Relaxed structures from a DFT study of Mo(C6H6) adsorbed on Mo/Si-terminated tetragonal MoSi2(110)

They can include metastable forms and reference structures, such as a clean host or a free molecule. Learned potentials proposed many of the starting structures, and made any amorphous part.

A slab (C6H6Mo29Si56), relaxed in rev-vdW-DF2 with the first 42 atoms held:
97
Lattice="12.0174 0 0 -6.0044 10.4182 0 0 0 25" pbc="T T F"
Si 10.746 0.245 6
Mo 8.155 0.744 6
Si 5.564 1.243 6
Si 3.021 1.733 6
Mo 0.43 2.232 6
Si 9.857 2.732 6
Si 7.314 3.222 6
Mo 4.723 3.721 6
Si 2.132 4.22 6
Si -0.411 4.71 6
Mo -3.002 5.209 6
Si 6.424 5.708 6
Si 3.881 6.198 6
Mo 1.29 6.697 6
Si -1.301 7.197 6
Si -3.844 7.686 6
Mo 5.583 8.186 6
Si 2.992 8.685 6
Si 0.449 9.175 6
Mo -2.142 9.674 6
Si -4.733 10.173 6
Mo 0 0 8.274
Si 9.426 0.499 8.274
Si 6.884 0.989 8.274
Mo 4.293 1.488 8.274
Si 1.702 1.988 8.274
Si -0.841 2.477 8.274
Mo 8.585 2.977 8.274
Si 5.994 3.476 8.274
Si 3.451 3.966 8.274
Mo 0.86 4.465 8.274
Si -1.731 4.964 8.274
Si 7.744 5.454 8.274
Mo 5.153 5.953 8.274
Si 2.562 6.452 8.274
Si 0.019 6.942 8.274
Mo -2.572 7.441 8.274
Si 6.854 7.941 8.274
Si 4.312 8.431 8.274
Mo 1.721 8.93 8.274
Si -0.871 9.429 8.274
Si -3.413 9.919 8.274
Mo 8.159 0.756 10.508
Mo 0.429 2.221 10.514
Mo 4.712 3.731 10.518
Mo 9.004 5.206 10.512
Mo 1.305 6.705 10.523
Si -1.332 7.212 10.517
Mo 5.593 8.19 10.512
Si 3.008 8.696 10.544
Si 10.745 0.247 10.576
Si 5.561 1.25 10.563
Si 3.024 1.735 10.569
Si 9.852 2.727 10.565
Si 7.299 3.23 10.556
Si 2.13 4.218 10.583
Si -0.418 4.676 10.558
Si 6.411 5.713 10.569
Si 3.869 6.209 10.581
Si -3.847 7.682 10.587
Si 0.444 9.188 10.605
Mo -2.132 9.666 10.553
Si -4.722 10.169 10.577
Si -0.134 6.696 12.57
Mo 4.296 1.5 12.72
Mo 8.55 2.972 12.702
Mo 0.846 4.436 12.746
Mo 5.129 5.988 12.72
Mo -5.998 10.413 12.718
Si 9.393 0.518 12.845
Si 6.882 1.018 12.783
Si 1.691 1.967 12.806
Si -0.839 2.455 12.82
Si 5.955 3.504 12.824
Si 7.725 5.458 12.817
Mo -2.547 7.38 12.757
Si 6.837 7.948 12.824
Si 4.317 8.459 12.783
Mo 1.733 8.974 12.754
Si 3.464 4.005 12.852
Si -1.818 4.884 12.857
Si -3.366 9.896 12.887
Si 2.456 6.471 12.976
Si -0.908 9.469 13.029
Mo 0.392 7.76 14.616
H 7.129 0.089 15.858
H 2.914 8.757 16.127
C 0.853 9.477 16.091
H -1.296 9.863 16.093
C 1.865 8.49 16.25
C -0.519 9.112 16.24
C 1.495 7.146 16.543
H 2.264 6.377 16.604
C -0.883 7.773 16.57
C 0.126 6.787 16.72
H -1.934 7.506 16.674
H -0.14 5.753 16.933

A slab (C6H6Mo29Si56), relaxed in rev-vdW-DF2 with the first 42 atoms held:
97
Lattice="12.0174 0 0 -6.0044 10.4182 0 0 0 25" pbc="T T F"
Si 10.746 0.245 6
Mo 8.155 0.744 6
Si 5.564 1.243 6
Si 3.021 1.733 6
Mo 0.43 2.232 6
Si 9.857 2.732 6
Si 7.314 3.222 6
Mo 4.723 3.721 6
Si 2.132 4.22 6
Si -0.411 4.71 6
Mo -3.002 5.209 6
Si 6.424 5.708 6
Si 3.881 6.198 6
Mo 1.29 6.697 6
Si -1.301 7.197 6
Si -3.844 7.686 6
Mo 5.583 8.186 6
Si 2.992 8.685 6
Si 0.449 9.175 6
Mo -2.142 9.674 6
Si -4.733 10.173 6
Mo 0 0 8.274
Si 9.426 0.499 8.274
Si 6.884 0.989 8.274
Mo 4.293 1.488 8.274
Si 1.702 1.988 8.274
Si -0.841 2.477 8.274
Mo 8.585 2.977 8.274
Si 5.994 3.476 8.274
Si 3.451 3.966 8.274
Mo 0.86 4.465 8.274
Si -1.731 4.964 8.274
Si 7.744 5.454 8.274
Mo 5.153 5.953 8.274
Si 2.562 6.452 8.274
Si 0.019 6.942 8.274
Mo -2.572 7.441 8.274
Si 6.854 7.941 8.274
Si 4.312 8.431 8.274
Mo 1.721 8.93 8.274
Si -0.871 9.429 8.274
Si -3.413 9.919 8.274
Si 3.006 1.722 10.545
Mo 0.42 2.228 10.512
Si 7.345 3.207 10.517
Mo 4.708 3.713 10.523
Mo -2.991 5.212 10.511
Mo 1.301 6.687 10.518
Mo 5.585 8.197 10.514
Mo -2.146 9.662 10.508
Si 10.735 0.249 10.577
Mo 8.145 0.752 10.553
Si 5.568 1.23 10.606
Si 9.86 2.736 10.587
Si 2.143 4.209 10.582
Si -0.398 4.705 10.568
Si 6.431 5.742 10.558
Si 3.883 6.2 10.583
Si -1.286 7.188 10.556
Si -3.839 7.691 10.565
Si 2.99 8.683 10.569
Si 0.452 9.168 10.564
Si -4.732 10.172 10.575
Si 6.145 3.722 12.566
Mo 12.012 0.006 12.719
Mo 0.882 4.431 12.721
Mo 5.167 5.983 12.746
Mo -2.537 7.447 12.702
Mo 1.718 8.917 12.72
Mo 4.281 1.447 12.754
Si 1.697 1.96 12.783
Si -0.824 2.47 12.823
Mo 8.56 3.039 12.757
Si -1.713 4.96 12.816
Si 0.058 6.916 12.823
Si 6.851 7.962 12.821
Si 4.323 8.453 12.806
Si -0.87 9.404 12.787
Si -3.38 9.902 12.838
Si 9.378 0.523 12.888
Si 7.832 5.534 12.857
Si 2.548 6.41 12.85
Si 6.92 0.946 13.032
Si 3.561 3.947 12.981
Mo 5.651 2.66 14.619
H 6.813 0.143 15.946
H 4.29 0.177 15.877
C 4.847 1.091 16.08
C 6.276 1.07 16.153
H 3.075 2.351 16.281
C 4.162 2.313 16.351
C 7.006 2.249 16.471
H 8.095 2.22 16.488
C 4.895 3.493 16.653
C 6.318 3.471 16.698
H 4.365 4.434 16.793
H 6.872 4.388 16.895

A slab (C6H6Mo29Si56), relaxed in rev-vdW-DF2 with the first 42 atoms held:
97
Lattice="12.0174 0 0 -6.0044 10.4182 0 0 0 25" pbc="T T F"
Si 10.746 0.245 6
Mo 8.155 0.744 6
Si 5.564 1.243 6
Si 3.021 1.733 6
Mo 0.43 2.232 6
Si 9.857 2.732 6
Si 7.314 3.222 6
Mo 4.723 3.721 6
Si 2.132 4.22 6
Si -0.411 4.71 6
Mo -3.002 5.209 6
Si 6.424 5.708 6
Si 3.881 6.198 6
Mo 1.29 6.697 6
Si -1.301 7.197 6
Si -3.844 7.686 6
Mo 5.583 8.186 6
Si 2.992 8.685 6
Si 0.449 9.175 6
Mo -2.142 9.674 6
Si -4.733 10.173 6
Mo 0 0 8.274
Si 9.426 0.499 8.274
Si 6.884 0.989 8.274
Mo 4.293 1.488 8.274
Si 1.702 1.988 8.274
Si -0.841 2.477 8.274
Mo 8.585 2.977 8.274
Si 5.994 3.476 8.274
Si 3.451 3.966 8.274
Mo 0.86 4.465 8.274
Si -1.731 4.964 8.274
Si 7.744 5.454 8.274
Mo 5.153 5.953 8.274
Si 2.562 6.452 8.274
Si 0.019 6.942 8.274
Mo -2.572 7.441 8.274
Si 6.854 7.941 8.274
Si 4.312 8.431 8.274
Mo 1.721 8.93 8.274
Si -0.871 9.429 8.274
Si -3.413 9.919 8.274
Mo 8.164 0.744 10.509
Si 5.573 1.228 10.543
Mo 4.732 3.708 10.524
Si 2.094 4.218 10.516
Mo 9.006 5.203 10.523
Mo 1.283 6.706 10.51
Mo 5.582 8.191 10.511
Mo -2.143 9.658 10.507
Si 10.752 0.247 10.574
Si 3.012 1.722 10.608
Mo 0.438 2.239 10.558
Si 9.857 2.731 10.587
Si 7.304 3.218 10.583
Si -0.418 4.715 10.587
Si 6.42 5.706 10.58
Si 3.884 6.231 10.557
Si -1.306 7.189 10.564
Si -3.851 7.676 10.559
Si 2.992 8.699 10.566
Si 0.439 9.178 10.568
Si -4.729 10.171 10.562
Si 3.394 4.24 12.565
Mo 8.559 2.97 12.728
Mo 5.14 5.979 12.741
Mo -2.589 7.418 12.712
Mo 1.708 8.959 12.709
Mo -5.987 10.412 12.719
Si 9.412 0.507 12.826
Si 6.879 0.988 12.777
Mo 4.289 1.441 12.757
Mo 0.899 4.513 12.755
Si -1.762 4.956 12.822
Si 7.732 5.412 12.847
Si 2.505 6.55 12.848
Si 0.017 6.962 12.819
Si 6.835 7.945 12.805
Si 4.325 8.454 12.821
Si -0.911 9.413 12.837
Si -3.406 9.874 12.791
Si -0.804 2.479 12.895
Si 1.65 1.972 13.037
Si 5.887 3.497 12.976
Mo 3.48 3.076 14.621
H 3.644 0.235 15.849
H 1.362 1.305 15.965
C 3.547 1.298 16.069
H 5.695 1.652 16.233
C 2.253 1.903 16.164
C 4.702 2.094 16.321
C 2.117 3.28 16.502
H 1.125 3.728 16.547
C 4.564 3.474 16.634
C 3.274 4.074 16.717
H 5.453 4.09 16.761
H 3.18 5.138 16.93

A slab (C6H6Mo29Si56), relaxed in rev-vdW-DF2 with the first 42 atoms held:
97
Lattice="12.0174 0 0 -6.0044 10.4182 0 0 0 25" pbc="T T F"
Si 10.746 0.245 6
Mo 8.155 0.744 6
Si 5.564 1.243 6
Si 3.021 1.733 6
Mo 0.43 2.232 6
Si 9.857 2.732 6
Si 7.314 3.222 6
Mo 4.723 3.721 6
Si 2.132 4.22 6
Si -0.411 4.71 6
Mo -3.002 5.209 6
Si 6.424 5.708 6
Si 3.881 6.198 6
Mo 1.29 6.697 6
Si -1.301 7.197 6
Si -3.844 7.686 6
Mo 5.583 8.186 6
Si 2.992 8.685 6
Si 0.449 9.175 6
Mo -2.142 9.674 6
Si -4.733 10.173 6
Mo 0 0 8.274
Si 9.426 0.499 8.274
Si 6.884 0.989 8.274
Mo 4.293 1.488 8.274
Si 1.702 1.988 8.274
Si -0.841 2.477 8.274
Mo 8.585 2.977 8.274
Si 5.994 3.476 8.274
Si 3.451 3.966 8.274
Mo 0.86 4.465 8.274
Si -1.731 4.964 8.274
Si 7.744 5.454 8.274
Mo 5.153 5.953 8.274
Si 2.562 6.452 8.274
Si 0.019 6.942 8.274
Mo -2.572 7.441 8.274
Si 6.854 7.941 8.274
Si 4.312 8.431 8.274
Mo 1.721 8.93 8.274
Si -0.871 9.429 8.274
Si -3.413 9.919 8.274
Si 3.006 1.722 10.545
Mo 0.42 2.228 10.512
Si 7.345 3.207 10.517
Mo 4.708 3.713 10.523
Mo -2.991 5.212 10.511
Mo 1.301 6.687 10.518
Mo 5.585 8.197 10.514
Mo -2.146 9.663 10.508
Si 10.735 0.249 10.577
Mo 8.145 0.752 10.553
Si 5.568 1.23 10.606
Si 9.86 2.736 10.587
Si 2.143 4.209 10.582
Si -0.398 4.705 10.568
Si 6.431 5.742 10.558
Si 3.883 6.2 10.583
Si -1.286 7.189 10.556
Si -3.839 7.691 10.565
Si 2.99 8.683 10.569
Si 0.452 9.168 10.564
Si -4.732 10.172 10.575
Si 6.145 3.721 12.566
Mo 12.012 0.005 12.719
Mo 0.882 4.431 12.721
Mo 5.167 5.982 12.746
Mo -2.537 7.447 12.702
Mo 1.718 8.917 12.72
Mo 4.28 1.447 12.754
Si 1.697 1.96 12.783
Si -0.824 2.47 12.823
Mo 8.56 3.039 12.757
Si -1.713 4.96 12.816
Si 0.058 6.915 12.823
Si 6.851 7.961 12.821
Si 4.323 8.452 12.805
Si -0.87 9.404 12.787
Si -3.381 9.902 12.838
Si 9.378 0.523 12.888
Si 7.831 5.533 12.857
Si 2.548 6.411 12.851
Si 6.92 0.947 13.032
Si 3.561 3.947 12.98
Mo 5.647 2.661 14.619
H 6.796 0.138 15.948
H 4.273 0.182 15.871
C 4.833 1.094 16.076
C 6.262 1.067 16.154
C 4.152 2.319 16.347
H 3.065 2.362 16.272
C 6.995 2.244 16.476
H 8.084 2.211 16.496
C 4.888 3.495 16.652
C 6.311 3.469 16.701
H 4.361 4.439 16.791
H 6.868 4.383 16.901

A slab (C6H6Mo29Si56), relaxed in rev-vdW-DF2 with the first 42 atoms held:
97
Lattice="12.0174 0 0 -6.0044 10.4182 0 0 0 25" pbc="T T F"
Si 10.746 0.245 6
Mo 8.155 0.744 6
Si 5.564 1.243 6
Si 3.021 1.733 6
Mo 0.43 2.232 6
Si 9.857 2.732 6
Si 7.314 3.222 6
Mo 4.723 3.721 6
Si 2.132 4.22 6
Si -0.411 4.71 6
Mo -3.002 5.209 6
Si 6.424 5.708 6
Si 3.881 6.198 6
Mo 1.29 6.697 6
Si -1.301 7.197 6
Si -3.844 7.686 6
Mo 5.583 8.186 6
Si 2.992 8.685 6
Si 0.449 9.175 6
Mo -2.142 9.674 6
Si -4.733 10.173 6
Mo 0 0 8.274
Si 9.426 0.499 8.274
Si 6.884 0.989 8.274
Mo 4.293 1.488 8.274
Si 1.702 1.988 8.274
Si -0.841 2.477 8.274
Mo 8.585 2.977 8.274
Si 5.994 3.476 8.274
Si 3.451 3.966 8.274
Mo 0.86 4.465 8.274
Si -1.731 4.964 8.274
Si 7.744 5.454 8.274
Mo 5.153 5.953 8.274
Si 2.562 6.452 8.274
Si 0.019 6.942 8.274
Mo -2.572 7.441 8.274
Si 6.854 7.941 8.274
Si 4.312 8.431 8.274
Mo 1.721 8.93 8.274
Si -0.871 9.429 8.274
Si -3.413 9.919 8.274
Si 3.005 1.722 10.544
Mo 0.42 2.228 10.512
Si 7.345 3.207 10.517
Mo 4.708 3.713 10.523
Mo -2.991 5.212 10.511
Mo 1.301 6.687 10.518
Mo 5.585 8.197 10.514
Mo -2.146 9.662 10.508
Si 10.735 0.249 10.577
Mo 8.145 0.752 10.553
Si 5.569 1.23 10.605
Si 9.86 2.736 10.587
Si 2.143 4.209 10.581
Si -0.398 4.705 10.568
Si 6.431 5.742 10.558
Si 3.883 6.2 10.583
Si -1.286 7.188 10.555
Si -3.839 7.691 10.565
Si 2.99 8.683 10.569
Si 0.452 9.168 10.563
Si -4.731 10.172 10.576
Si 6.147 3.724 12.569
Mo 12.011 0.005 12.718
Mo 0.884 4.43 12.72
Mo 5.167 5.983 12.746
Mo -2.536 7.446 12.702
Mo 1.717 8.918 12.72
Mo 4.281 1.444 12.754
Si 1.697 1.959 12.784
Si -0.824 2.47 12.824
Mo 8.559 3.039 12.757
Si -1.712 4.96 12.816
Si 0.058 6.914 12.824
Si 6.852 7.963 12.821
Si 4.323 8.452 12.806
Si -0.869 9.4 12.784
Si -3.379 9.9 12.845
Si 9.379 0.522 12.887
Si 7.832 5.535 12.856
Si 2.549 6.412 12.851
Si 6.921 0.947 13.027
Si 3.558 3.946 12.976
Mo 5.629 2.656 14.615
H -1.134 10.335 15.857
H 7.303 0.526 16.068
C 5.159 0.942 16.089
H 3.109 1.692 16.149
C 6.538 1.288 16.225
C 4.163 1.943 16.264
C 6.924 2.62 16.553
H 7.98 2.871 16.645
C 4.555 3.28 16.557
H 3.798 4.061 16.629
C 5.932 3.62 16.717
H 6.216 4.65 16.929
